amorphous Si3N4 slab terminated by NH2 (4.3 nm⁻²) and NH (4.3 nm⁻²), surface N atom (bonded to H and 2 Si; 3.5 Å below the adsorbate-free surface's top heavy atom) beside reacted MoF6 (split into F5Mo (on N) and F (on Si)), coverage 0.86 per nm² by r2SCAN on r2SCAN+rVV10 geometries (remark: one small patch, and a learned potential made the glass; the surface is metastable, as it has a lower form; other products may be lower) => Bader charge of N (ground state) -1.93 e, Bader charge of N (with the core hole, counting its charge) -1.56 e